Calculated properties

crystal, space group, case, method, surface energy [J/m2]
CrFeRb4O8, P21/m, (001) surface, DFT (r2SCAN), 0.25
SnGe2O6, P-31m, (20-21) surface, DFT (r2SCAN), 1.55
Rb3O, P63/mcm, (10-10) surface, r2SCAN+rVV10, 0.09
ZnS, Pa-3, (100) surface, DFT (r2SCAN), 0.42
manganotapiolite (Ta2MnO6), -, (110) surface, r2SCAN+U, 0.96
Sc2O, Pn-3m, (111) surface, r2SCAN+rVV10, 0.95
Re4Ta7B4, Immm, (101) surface, DFT (r2SCAN), 3.41
GeBrF, Pna21, (120) surface, DFT (r2SCAN), 0.12